Calculated properties

Formula; Case; Method; Remark; Result
amorphous Ga-Zn oxide (Ga:Zn = 5:1); Ga atom (bonded to 4 O at 1.83 to 1.91 Å), defect-free, quenched sample 6; r²SCAN with semicore states; "such values missed their lab check; a learned potential made the glass"; quadrupole coupling C_Q of ⁷¹Ga -20.1 MHz
amorphous indium gallium oxide with an atomic In:Ga ratio of 1:5; Ga atom (bonded to 4 O at 1.82 to 1.87 Å) (the lower in coupling of 2 such), defect-free, quenched sample 3; r²SCAN with semicore states; "such values missed their lab check; a learned potential made the glass; the sign means little, as η is near 1"; quadrupole coupling C_Q of ⁷¹Ga -16.8 MHz
amorphous gallium zinc oxide with an atomic Ga:Zn ratio of 2:1; "Ga atom (bonded to 4 O; 3.31 Å from the defect) at an O vacancy holding one H (charge +1; as H on metal; the missing O was bonded to 2 Ga and 2 Zn; nearest metals Ga at 1.7 Å, Ga at 2.2 Å, Zn at 2.5 Å, Zn at 2.5 Å and Zn at 2.9 Å)"; HSE06 on r²SCAN geometries; "such values missed their lab check; a learned potential made the glass"; quadrupole coupling C_Q of ⁷¹Ga 14.6 MHz
amorphous In-Ga-Zn-O (In:Ga:Zn = 1:2:1); "Ga atom (neighbours O at 1.84, 1.86 and 1.87 Å; H at 1.60 Å; nearest metal Zn at 3.01 Å; 1.6 Å from the defect) at an O vacancy holding one H (charge +1; as H on metal; the missing O was bonded to 2 Ga and 1 Zn; nearest metals Ga at 1.7 Å, Zn at 2.2 Å, Ga at 2.9 Å, Ga at 3.0 Å and Zn at 3.3 Å)"; LAK on r²SCAN geometries; "such values missed their lab check; a learned potential made the glass; includes a lasting rearrangement of the glass; the sign means little, as η is near 1"; "quadrupole coupling C_Q of ⁷¹Ga 13.6 MHz; field-gradient asymmetry η 0.96"
amorphous Ga2O3; "Ga atom (bonded to 4 O; 3.19 Å from the defect) at interstitial H (charge -1; as a hydroxyl; nearest metals Ga at 2.4 Å, Ga at 2.4 Å, Ga at 2.5 Å, Ga at 3.0 Å and Ga at 3.2 Å)"; LAK on r²SCAN geometries; "such values missed their lab check; a learned potential made the glass; metals trap two of the electrons"; quadrupole coupling C_Q of ⁷¹Ga -15.3 MHz
amorphous gallium zinc oxide with an atomic Ga:Zn ratio of 1:2; "Ga atom (bonded to 4 O; 3.25 Å from the defect) at an O vacancy holding one H (charge +1; as H on metal; the missing O was bonded to 1 Ga and 3 Zn; nearest metals Zn at 1.7 Å, Zn at 2.3 Å, Zn at 2.5 Å, Zn at 2.6 Å and Ga at 3.3 Å)"; HSE06 on r²SCAN geometries; "such values missed their lab check; a learned potential made the glass; includes a lasting rearrangement of the glass"; quadrupole coupling C_Q of ⁷¹Ga -22.8 MHz
amorphous gallium zinc oxide with an atomic Ga:Zn ratio of 1:1; Ga atom (bonded to 4 O at 1.78 to 1.89 Å) (the higher in coupling of 2 such), defect-free, quenched sample 4; r²SCAN with semicore states; "such values missed their lab check; a learned potential made the glass; the sign means little, as η is near 1"; quadrupole coupling C_Q of ⁷¹Ga 19.4 MHz
amorphous In-Ga-Zn-O (In:Ga:Zn = 1:4:1); "Ga atom (bonded to 4 O; 3.38 Å from the defect) at an O vacancy holding one H (charge -1; as H on metal; the missing O was bonded to 3 Ga; nearest metals Ga at 1.6 Å, Ga at 1.7 Å, Ga at 2.1 Å, Ga at 3.4 Å and Ga at 3.5 Å)"; r2SCAN meta-GGA; "such values missed their lab check; a learned potential made the glass; metals trap two of the electrons, and in HSE06 such forms are almost never as stable as charge +1"; "quadrupole coupling C_Q of ⁷¹Ga -16.2 MHz; field-gradient asymmetry η 0.48"
amorphous In-Ga-Zn-O (In:Ga:Zn = 1:3:2); "Ga atom (bonded to 5 O; 3.73 Å from the defect) at an O vacancy holding one H (charge +1; as H on metal; the missing O was bonded to 2 Ga and 2 Zn; nearest metals Zn at 1.7 Å, Ga at 1.9 Å, Ga at 2.3 Å, Zn at 2.4 Å and Ga at 3.4 Å)"; LAK on r²SCAN geometries; "such values missed their lab check; a learned potential made the glass"; quadrupole coupling C_Q of ⁷¹Ga -19.8 MHz
amorphous indium gallium oxide with an atomic In:Ga ratio of 1:2; "Ga atom (bonded to 4 O; 2.98 Å from the defect) at interstitial H (charge -1; as H on metal; nearest metals In at 1.7 Å, In at 2.3 Å, Ga at 3.0 Å, In at 3.1 Å and Ga at 3.1 Å)"; LAK on r²SCAN geometries; "such values missed their lab check; a learned potential made the glass; usually not the lowest form at this charge"; quadrupole coupling C_Q of ⁷¹Ga -23.3 MHz
amorphous indium gallium oxide with an atomic In:Ga ratio of 3:1; "Ga atom (bonded to 6 O; 2.93 Å from the defect) at interstitial H (charge -1; as H on metal; nearest metals In at 1.8 Å, In at 2.3 Å, Ga at 2.4 Å, Ga at 2.6 Å and Ga at 2.9 Å)"; HSE06 on r²SCAN geometries; "such values missed their lab check; a learned potential made the glass; it may ionize in a larger cell; usually not the lowest form at this charge; the sign means little, as η is near 1"; quadrupole coupling C_Q of ⁷¹Ga -14.5 MHz
amorphous In-Ga-Zn-O (In:Ga:Zn = 3:2:1); "Ga atom (neighbours O at 1.87, 1.89, 1.92, 1.94 and 2.02 Å; nearest metal Ga at 3.05 Å; 2.59 Å from the defect) at interstitial H (charge +1; as a hydroxyl; nearest metals Ga at 2.4 Å, Ga at 2.6 Å, Ga at 2.6 Å, In at 2.6 Å and In at 2.9 Å)"; HSE06 on r²SCAN geometries; "such values missed their lab check; a learned potential made the glass"; "quadrupole coupling C_Q of ⁷¹Ga 26.6 MHz; field-gradient asymmetry η 0.23"
amorphous In-Ga-Zn-O (In:Ga:Zn = 2:1:3); "Ga atom (bonded to 5 O; 2.99 Å from the defect) at an O vacancy (charge +2; the missing O was bonded to 2 In and 1 Zn; nearest metals In at 2.3 Å, In at 2.5 Å, Zn at 2.8 Å, Ga at 2.9 Å and Ga at 3.0 Å)"; LAK on r²SCAN geometries; "such values missed their lab check; a learned potential made the glass"; quadrupole coupling C_Q of ⁷¹Ga -14.1 MHz
amorphous In-Ga-Zn-O (In:Ga:Zn = 2:3:1); "Ga atom (bonded to 5 O and 1 H; to 5 O without the defect; 1.80 Å from the defect) at an O vacancy with one H 4.2 Å away (charge -1; as H on metal; the missing O was bonded to 2 In and 2 Ga; the metals nearest to the vacant site are In at 1.6 Å, Zn at 1.8 Å, Ga at 1.9 Å, Ga at 3.1 Å and Ga at 3.6 Å)"; HSE06 on r²SCAN geometries; "such values missed their lab check; a learned potential made the glass; it may ionize in a larger cell; metals trap two of the electrons, and in HSE06 such forms are almost never as stable as charge +1"; quadrupole coupling C_Q of ⁷¹Ga 16.6 MHz